- Si_Hf substitution in the TiN(001)/amorphous HfO$_{2}$/TiN(001) sandwich containing 5.2 extra O per nm², 3.1 Å from the electrode's outer plane at interface 1, in the amorphous HfO2, at a site bonded to 1 N + 7 O, 8.6×10¹³ per cm²: DFT-PBEsol (remark: one site in one model; the defect moves or rebonds away from this site; not checked against measurements) ΔE$_{f}$ at E$_{F}$ = E$_{F}$(electrode), w.r.t. Si and hcp-Hf 2.93 eV